DFT results

| Crystal | Case | Theory | Remark | Result |
|---|---|---|---|---|
| the second transition state in the aqueous cleavage of the Si-O bond of Si(CH2CH2CF3)(OH)2-OSiH3 (a cluster model of a low-k film or a silane's monolayer) by HF with H3O⁺ | 3 further explicit waters, etchant at 1 mol/L, its parts already together, associative path; at this point: H transfer | ωB97M-V/SMD//B3LYP-D4 | - | Si–O(leaving group) Wiberg bond index 0.45; IAO charge on the central Si atom 1.84 e; leaving-oxygen IAO charge -0.93 e |
| the second transition state in the aqueous cleavage of the Si-O bond of SiF3-OSiF3 (a cluster model of SiO2) by HF2⁻ | 3 further explicit waters, etchant at 1 mol/L, associative path; at this point: Si-F forms and H transfer | ωB97M-V/SMD//B3LYP-D4 | - | Si–O(leaving group) Wiberg bond index 0.60; IAO charge on the central Si atom 2.05 e; leaving-oxygen IAO charge -1.02 e; Wiberg bond index of the forming Si–F bond 0.07 |
| first intermediate in the aqueous cleavage of the Si-O bond of Si(C6H5)(OH)2-OSiH3 (a cluster model of a low-k film or a silane's monolayer) by HF2⁻ | 3 further explicit waters, etchant at 1 mol/L, associative path; at this point: adduct | ωB97M-V/SMD//B3LYP-D4 | - | Si–O(leaving group) Wiberg bond index 0.52; IAO charge on the central Si atom 1.80 e; leaving-oxygen IAO charge -1.02 e; Wiberg bond index (WBI) for the new Si-F bond 0.45 |
| first transition state in the aqueous cleavage of the Si-O bond of Si(NH2)(OH)2-OSiH3 (a cluster model of silicon oxynitride) by H2PO4⁻ | 3 further explicit waters, etchant at 1 mol/L, associative path; at this point: Si-O forms and H transfer | ωB97M-V/SMD//B3LYP-D4 | - | Si–O(leaving group) Wiberg bond index 0.74; IAO charge on the central Si atom 1.89 e; leaving-oxygen IAO charge -1.01 e; Wiberg bond index of the forming Si–O bond 0.10 |
| second intermediate in the aqueous cleavage of the Si-O bond of SiF-O at a bridgehead of the cage Si(OSiH2O)3SiH (a cluster model of SiO2) by HF | 3 further explicit waters, etchant at 1 mol/L, associative path; at this point: adduct | ωB97M-V/SMD//B3LYP-D4 | - | Si–O(leaving group) Wiberg bond index 0.35; IAO charge on the central Si atom 1.98 e; leaving-oxygen IAO charge -0.86 e |
| the first transition state in the aqueous cleavage of the Si-O bond of Si(OH)3-OAl(OH)3⁻ (a cluster model of a silicate of Al) by water (helped by H3PO4) | 3 further explicit waters, etchant at 1 mol/L, associative path; at this point: Si-O forms and H transfer | ωB97M-V/SMD//B3LYP-D4 | - | Si–O(leaving group) Wiberg bond index 0.62; IAO charge on the central Si atom 1.89 e; leaving-oxygen IAO charge -0.95 e; Wiberg bond index of the forming Si–O bond 0.35 |
| first transition state in the aqueous cleavage of the Si-O bond of Si(NH2)2(OH)-OSiH3 (a cluster model of silicon oxynitride) by H2F3⁻ | 3 further explicit waters, etchant at 1 mol/L, associative path; at this point: Si-F forms | ωB97M-V/SMD//B3LYP-D4 | - | Si–O(leaving group) Wiberg bond index 0.70; IAO charge on the central Si atom 1.86 e; leaving-oxygen IAO charge -1.03 e; Wiberg bond index of the forming Si–F bond 0.14 |
| fourth transition state in the aqueous cleavage of the Si-O bond of SiF3-OAl(OH)3⁻ (a cluster model of a silicate of Al) by F⁻ | 3 further explicit waters, etchant at 1 mol/L, associative path; at this point: Si-O breaks | ωB97M-V/SMD//B3LYP-D4 | continuum solvation is poor at so high a charge | Si–O(leaving group) Wiberg bond index 0.09; IAO charge on the central Si atom 2.02 e; leaving-oxygen IAO charge -0.96 e |
| second transition state in the aqueous cleavage of the Si-O bond of Si(OH)F2-OH by F⁻ with NH4⁺ | 3 further explicit waters, etchant at 1 mol/L, its parts already together, associative path; at this point: 2 H transfers | ωB97M-V/SMD//B3LYP-D4 | - | Si–O(leaving group) Wiberg bond index 0.59; IAO charge on the central Si atom 2.02 e; leaving-oxygen IAO charge -0.78 e |
| the second transition state in the aqueous cleavage of the Si-O bond of Si(OH)2F-OSiH3 (a cluster model of SiO2) by water | 2 further explicit waters, in pure water, associative path; at this point: H transfer | ωB97M-V/SMD//B3LYP-D4 | - | Si–O(leaving group) Wiberg bond index 0.55; IAO charge on the central Si atom 1.92 e; leaving-oxygen IAO charge -1.03 e |
| intermediate in the aqueous cleavage of the Si-O bond of Si(CH3)(OH)2-OSiH3 (a cluster model of a low-k organosilicate) by acid hydrolysis with H3O⁺ | no further explicit waters, etchant at 1 mol/L, associative path; at this point: adduct | ωB97M-V/SMD//B3LYP-D4 | - | Si–O(leaving group) Wiberg bond index 0.35; IAO charge on the central Si atom 1.81 e; leaving-oxygen IAO charge -0.81 e |
| third transition state for neutral hydrolysis of the Si-O bond of Si(OH)₂F-OSiH₃, a cluster model of SiO₂, in pure water | 1 further explicit water, in pure water, associative path; at this point: Si-O breaks | ωB97M-V/SMD//B3LYP-D4 | - | Si–O(leaving group) Wiberg bond index 0.25; IAO charge on the central Si atom 1.95 e; leaving-oxygen IAO charge -0.86 e |
| first intermediate in the aqueous cleavage of the Si-O bond of Si(CH3)F2-OSiH3 (a cluster model of a low-k organosilicate) by HF with H3O⁺ | 3 further explicit waters, etchant at 1 mol/L, its parts already together, associative path; at this point: adduct | ωB97M-V/SMD//B3LYP-D4 | - | Si–O(leaving group) Wiberg bond index 0.64; IAO charge on the central Si atom 1.90 e; leaving-oxygen IAO charge -0.98 e |
| second transition state in the aqueous cleavage of the Si-O bond of Si(NH2)(OH)2-OSiH3 (a cluster model of silicon oxynitride) by H2F3⁻ | 3 further explicit waters, etchant at 1 mol/L, associative path; at this point: Si-F forms and H transfer | ωB97M-V/SMD//B3LYP-D4 | - | Si–O(leaving group) Wiberg bond index 0.62; IAO charge on the central Si atom 1.88 e; leaving-oxygen IAO charge -1.04 e; Wiberg bond index of the forming Si–F bond 0.18 |
| the first intermediate in the aqueous cleavage of the Si-O bond of SiF3-OSiH3 (a cluster model of SiO2) by acid hydrolysis with H3O⁺ | 4 further explicit waters, etchant at 1 mol/L, associative path; at this point: adduct | ωB97M-V/SMD//B3LYP-D4 | - | Si–O(leaving group) Wiberg bond index 0.67; IAO charge on the central Si atom 2.04 e; leaving-oxygen IAO charge -1.00 e |
| second intermediate in the cleavage of the Si–O bond of the SiO₂ cluster model Si(OH)F₂-OSiH₃ by OH⁻ in aqueous solution | 6 further explicit waters, etchant at 1 mol/L, associative path; at this point: adduct | ωB97M-V/SMD//B3LYP-D4 | - | Si–O(leaving group) Wiberg bond index 0.67; IAO charge on the central Si atom 1.93 e; leaving-oxygen IAO charge -1.03 e |
| intermediate of the Si(GeH₃)₃-OH + F⁻ reaction (Si–O cleavage, aqueous, SiGe cluster model) | 3 further explicit waters, etchant at 1 mol/L, associative path; at this point: adduct | ωB97M-V/SMD//B3LYP-D4 | - | Si–O(leaving group) Wiberg bond index 0.67; IAO charge on the central Si atom 0.89 e; leaving-oxygen IAO charge -0.87 e; Wiberg bond index (WBI) for the new Si-F bond 0.37 |
| second intermediate in the aqueous cleavage of the Si-O bond of Si(CH3)(OH)2-OSiH3 (a cluster model of a low-k organosilicate) by HF | 2 further explicit waters, etchant at 1 mol/L, associative path; at this point: adduct | ωB97M-V/SMD//B3LYP-D4 | - | Si–O(leaving group) Wiberg bond index 0.30; IAO charge on the central Si atom 1.84 e; leaving-oxygen IAO charge -0.85 e; Wiberg bond index (WBI) for the new Si-F bond 0.52 |
| the first intermediate in the aqueous cleavage of the Si-O bond of SiF3-OAl(OH)3⁻ (a cluster model of a silicate of Al) by F⁻ | 3 further explicit waters, etchant at 1 mol/L, associative path; at this point: adduct | ωB97M-V/SMD//B3LYP-D4 | continuum solvation is poor at so high a charge | Si–O(leaving group) Wiberg bond index 0.79; IAO charge on the central Si atom 2.02 e; leaving-oxygen IAO charge -1.08 e |
| initial intermediate of aqueous acid hydrolysis with H₃O⁺ of the Si-O bond in SiF₃-OSi(OH)₃, a cluster model for SiO₂ | 4 further explicit waters, etchant at 1 mol/L, associative path; at this point: adduct | ωB97M-V/SMD//B3LYP-D4 | - | Si–O(leaving group) Wiberg bond index 0.68; IAO charge on the central Si atom 2.05 e; leaving-oxygen IAO charge -1.03 e |
| the first transition state in the aqueous cleavage of the Si-O bond of Si(OH)3-OAl(OH)2(H2O) (a cluster model of a silicate of Al) by HF2⁻ | 3 further explicit waters, etchant at 1 mol/L, associative path; at this point: Si-F forms | ωB97M-V/SMD//B3LYP-D4 | - | Si–O(leaving group) Wiberg bond index 0.78; IAO charge on the central Si atom 1.89 e; leaving-oxygen IAO charge -1.08 e; Wiberg bond index of the forming Si–F bond 0.29 |
| third stable intermediate on the aqueous HF₂⁻ pathway for Si-O bond breaking in SiF₃-OSi(OH)₃ as a cluster model of SiO₂ | 1 further explicit water, etchant at 1 mol/L, associative path; at this point: adduct | ωB97M-V/SMD//B3LYP-D4 | - | Si–O(leaving group) Wiberg bond index 0.35; IAO charge on the central Si atom 2.02 e; leaving-oxygen IAO charge -0.85 e |
| the second intermediate in the aqueous cleavage of the Si-O bond of SiF3-OTi(OH)3 (a cluster model of a silicate of Ti) by water (helped by H3PO4) | 3 further explicit waters, etchant at 1 mol/L, associative path; at this point: adduct | ωB97M-V/SMD//B3LYP-D4 | - | Si–O(leaving group) Wiberg bond index 0.67; IAO charge on the central Si atom 2.00 e; leaving-oxygen IAO charge -0.80 e |
| second intermediate in the aqueous cleavage of the Si-O bond of SiF-O at a corner of the prism Si6O9, on the edge between its two triangles, whose other corners bear H (a cluster model of SiO2) by water | 3 further explicit waters, in pure water, associative path; at this point: adduct | ωB97M-V/SMD//B3LYP-D4 | - | Si–O(leaving group) Wiberg bond index 0.64; IAO charge on the central Si atom 1.91 e; leaving-oxygen IAO charge -1.01 e |